Calculated properties

| crystal | symmetry | functional | Debye temperature from elastic wave velocities [K] |
|---|---|---|---|
| Pb4TeSe3 | Pm-3m | DFT-PBE | 189.1 |
| delafossite copper indium oxide | - | PET-OMAD-S (machine-learned potential) | 315.8 |